Calculated properties

At the r2SCAN level, Ba3Sc2ZrO9 (space group P-3m1) (+1.5% equibiaxial strain in (11-20)) shows a density of states within about 0.4 eV of the Fermi level of 0.804 states/eV per atom, an energy relative to the unstrained cell of 4.985 meV/atom and a mean in-plane stress, positive in tension of 3.524 GPa.